Ta2ReTe2 (space group I4/mmm) by r2SCAN+rVV10, from the Fermi surface => mean plasma frequency 4.25 eV
CaCu4As2 (space group R-3m, no. 166) by r2SCAN+rVV10, from the Fermi surface => mean plasma frequency 3.30 eV
Cs2Cd6As5 (space group I4/mmm, no. 139) by r2SCAN, from the Fermi surface => mean plasma frequency 1.61 eV
Ba2AcAu3Si3 (space group P3m1) by r2SCAN+rVV10, from the Fermi surface => mean plasma frequency 3.85 eV
La4Pt2Au (space group I-42d) by PBEsol, from the Fermi surface => mean plasma frequency 1.75 eV
Li8Pb5 (space group I4/mmm, no. 139) by r2SCAN, from the Fermi surface => mean plasma frequency 6.50 eV
MnRhGe (space group Pnma) by r2SCAN, from the Fermi surface => mean plasma frequency 3.08 eV
Y2Ir (space group Pnma, no. 62) by r2SCAN, from the Fermi surface => mean plasma frequency 2.64 eV
Sc3Zr2Si3 (space group P63/mcm) by r2SCAN, from the Fermi surface => mean plasma frequency 2.78 eV
Ta2W2Al11 (space group C2/m) by r2SCAN, from the Fermi surface => mean plasma frequency 1.71 eV
Hf2PI2 (space group R-3m) by r2SCAN, from the Fermi surface => mean plasma frequency 3.66 eV
YScSe4 (space group P4mm, no. 99) by r2SCAN, from the Fermi surface => mean plasma frequency 5.38 eV
CaAuZn (space group Pnma, no. 62) by r2SCAN+rVV10, from the Fermi surface => mean plasma frequency 4.97 eV
Pa5Si3 (space group P63/mcm, no. 193) by r2SCAN, from the Fermi surface => mean plasma frequency 2.35 eV
Li2AgGe (space group R-3m, no. 166) by r2SCAN+rVV10, from the Fermi surface => mean plasma frequency 4.54 eV
Sc3Ru3BAs2 (space group P-62m, no. 189) by r2SCAN, from the Fermi surface => mean plasma frequency 2.77 eV